DFT results

SrTiO₃-based perovskite alloy with 6 Ca on the Sr sublattice and 6 Zr on the Ti sublattice per 8 formula units, P1, one SQS, σij = 0 by GGA-PBEsol (remark: not checked against measurements) → lowest Γ-point optical phonon frequency (40-atom cell, no LO-TO splitting) 62 cm^-1, highest Γ-point optical phonon frequency (40-atom cell, without LO-TO splitting) 780 cm^-1
the gas-phase protolysis ScBr3 + CH3C(O)OH → Sc(CH3C(O)O)Br2 + HBr by PW6B95-D3(BJ)//ωB97X-D3(BJ) (remark: the same calculation in ωB97M-V missed its lab check on transition metals' reaction enthalpies) → molar reaction enthalpy ΔrH at T = 298 K -65.6 kJ mol⁻¹
the aqueous cleavage of the Si-Ge bond of SiH2(GeH3)-GeH3 (a cluster model of SiGe) by HF with H3O⁺, 3 further explicit waters, etchant at 1 mol/L, its parts already together, associative path by LC-ωPBE-D3(BJ)/SMD//B3LYP-D4 (remark: this method missed its lab check; the change with temperature is unreliable; ωB97M-V's barriers for Ge and SiGe are far above those from measured etch rates) → log10(k_Eyring/s⁻¹) per bond at 80 °C with 1 mol/L pre-associated etchant -11.2
reaction Ru(cymene)(tmm)* → Ru(cyclo[C(CH(CH3)2)CHCHC(CH2)CHCH])(tmm)* + H* on Ru(0001) precovered with 1.9 tmm per nm², 1.59 nm² cell, cymene: p-cymene, tmm: trimethylenemethane by harmonic transition-state theory on rev-vdW-DF2 (remark: this method missed its lab check on clean surfaces' barriers; the barrier may be too high, as the path starts above the reactants' lowest state; may be too fast, as any rise to the separated fragments isn't counted) → log10(kf/s⁻¹) at 200 °C 6.4, log10(kf/s⁻¹) at 300 °C 7.3, log10(kf/s⁻¹) at 400 °C 8.0
F-doped amorphous Ga-Zn-O (one F_O, Ga:Zn = 1:1), mean over sites, EF = Ec, versus ½F₂ and ½O₂ by HISS (remark: a learned potential made the glass; not checked against measurements; some of its traps are shallow in r2SCAN, and may ionise in a larger cell) → formation energy in charge state -1 0.16 eV
atom of aluminum in place of silicon at the coherent boundary between the (001) face of C54 TiSi₂ and the O-terminated (0001) face of α-quartz SiO₂, substitution for Si, distance to interface plane 3.4 Å, 1 solute/0.59 nm², 1:1 surface cells, twisted by 0.1°, SiO₂ strained by -2.9% and -3.4% in plane, shortest axis a and longest c by r²SCAN (remark: not checked against measurements; an idealized interface, with no sites tried inside the SiO2) → E_seg vs. substitutional solute in bulk TiSi₂ (E_seg < 0: segregation favored) -0.23 eV
bare anatase TiO2(101), etch step F2(g) → F (on 1 O) + F (on 1 Ti) (F2 breaking its F-F bond), 1.16 nm² cell by r²SCAN+rVV10 → calculated band gap of the thin slab before the reaction step, including surface states 2.89 eV, calculated Eg of the thin slab at the TS, surface states included 1.62 eV, calculated Eg of the thin slab with adsorbed products, surface states included 2.89 eV
W_Ga-H complex near the a-HfO₂/a-InGa₃Zn₂O₈ interface, 1.5 Å into the a-InGa₃Zn₂O₈ from interface 1 by r²SCAN (remark: one site in one model; includes a wider rearrangement of the stack; not checked against measurements) → hydrogen binding energy (positive when bound, relative to the free atom) for a charge-conserving reaction at q = +3 1.65 eV